Computed values

Ta6NbAl (Pm-3) by r2SCAN -> first-neighbor distance r(Ta–Ta) 2.60 Å, nearest-neighbour Ta–Al distance 2.92 Å, nearest-neighbour Ta–Nb distance 2.92 Å
K3CeF8 (Pm-3m) by r2SCAN -> calculated E_gap 0.00 eV